amorphous Si3N4 with 4.3 NH2 and 4.3 NH per nm², intact adsorbed EtOH, coverage 0.86 per nm²
functional: r2SCAN on r2SCAN+rVV10 geometries
remark: one small patch, and a learned potential made the glass; the surface is metastable, as it has a lower form
shift of the vacuum level by the adsorbate (relative to the adsorbate-free surface): 0.02 eV

adsorbate-free In2O3(111) in the bixbyite structure, intact adsorbed SiMe2(NMe2)2, coverage 0.56 per nm²
functional: r2SCAN on r2SCAN+rVV10 geometries
shift of the vacuum level by the adsorbate (relative to the adsorbate-free surface): -0.90 eV

hydroxylated anatase TiO2(001) slab with 4.7 terminally bound OH per nm² of surface, adsorbed product of the step O-H* + ZrCl4 → O-ZrCl3* + HCl, coverage 0.78 per nm²
functional: r2SCAN on r2SCAN+rVV10 geometries
remark: the real surface's full reconstruction is left out; the product may have lower forms
shift of the vacuum level by the adsorbate (relative to the adsorbate-free surface): 0.48 eV

hydroxylated (-111) surface of monoclinic ZrO2 with 4.5 bridging OH groups per nm², intact adsorbed octafluorocyclobutane, coverage 0.75 per nm²
functional: r2SCAN on r2SCAN+rVV10 geometries
shift of the vacuum level by the adsorbate (relative to the adsorbate-free surface): -0.19 eV